Calculated properties

CdHg3Te4 [P-43m] by DFT-PBEsol → V/N 34.4 Å³/atom